Computed values

hexagonal SiC (4H, P6₃mc) containing 7.6×10²⁰ Ti atoms/cm³ in place of 1.56% of the C atoms (neutral dopant in a periodic supercell, quasi-cubic site with 4 Si neighbors, undoped r2SCAN lattice parameters, C<sub>s</sub> site symmetry, without SOC) was studied in HSE06 on r2SCAN geometries (remark: not checked against measurements), where its theoretical mean energy of the second-lowest Ti d level in the gap (above the valence band edge) equals 1.83 eV, its theoretical bottom of the second-lowest Ti d level in the gap (above the valence band edge) equals 1.74 eV, its theoretical top of the second-lowest Ti d level in the gap (above the valence band edge) equals 1.88 eV, its filling of the second-lowest Ti d level in the gap equals 100 % and its share on Ti of the second-lowest Ti d level in the gap equals 48 %.